ScMgSe2 (No. 123) by DFT-LDA → DOS near E_F (about ±0.2 eV) 0.390 states/eV per atom, Fermi-surface average of v_F 6.066 10⁵ m/s
AlZn2Cu4 (No. 139) by HISS+SOC → DOS near E_F (about ±0.2 eV) 0.219 states/eV per atom
AuNb (No. 123) by HSE06 hybrid DFT → DOS near E_F (about ±0.2 eV) 0.579 states/eV per atom, Fermi-surface average of v_F 6.952 10⁵ m/s, Hill-averaged shear modulus G_H 78.78 GPa, VRH-averaged elastic modulus E 208.3 GPa, C11 289.5 GPa, C12 130.9 GPa
GaTi2C (No. 160) by rMS-RPBEl → DOS near E_F (about ±0.2 eV) 0.311 states/eV per atom, Fermi-surface average of v_F 4.563 10⁵ m/s
WC-type MoN (No. 187), applied [1-100]–[11-20] shear of +0.75% by r2SCAN meta-GGA → DOS near E_F (about ±0.2 eV) 0.533 states/eV per atom, Fermi-surface average of v_F 6.451 10⁵ m/s, energy relative to the unstrained structure 0.408 meV/atom, σ_shear 1.741 GPa
LaPdGe2Si (I4mm) by DFT-LDA → DOS near E_F (about ±0.2 eV) 0.259 states/eV per atom
Sc4NbTe4 (C2/m), on the lattice of Sc4SbTe4 by DFT-LDA → DOS near E_F (about ±0.2 eV) 0.636 states/eV per atom
ZnCuPdLa (No. 160), -3.6% equibiaxial strain in (11-20) by HSE06 hybrid DFT → DOS near E_F (about ±0.2 eV) 0.447 states/eV per atom, Fermi-surface average of v_F 6.169 10⁵ m/s, ⟨σ_∥⟩ (tension positive) -5.024 GPa